Computed values

## bare Mo(110) versus amorphous SiO2 with 4.1 Si-CH3 per nm², initial uptake of MoCl5 with no inhibitor, precursor at 10 Pa
transition-state theory on optB88-vdW//r2SCAN+rVV10 (no better than guessing on published processes) results
remark: r2SCAN+rVV10 missed its lab check on sticking probabilities; first steps on ideal surfaces, not a film's selectivity; one patch of a glass that a learned potential made; the limits are for a further step that takes 1 s or no time; the slab may have a lower form; this approach missed its lab check on selectivity; uptake on Mo(110) may be too high
lower limit of log10 of the uptake rate on Mo(110) over that on methylated SiO2 (250 °C): 17.0
lower limit of log10 of the uptake rate on Mo(110) over that on methylated SiO2 (400 °C): 14.4
lower limit of log10 of the uptake rate on Mo(110) over that on methylated SiO2 (550 °C): 12.6
upper limit of log10 of the uptake rate on Mo(110) over that on methylated SiO2 (250 °C): 20.6
upper limit of log10 of the uptake rate on Mo(110) over that on methylated SiO2 (400 °C): 17.2
upper limit of log10 of the uptake rate on Mo(110) over that on methylated SiO2 (550 °C): 15.0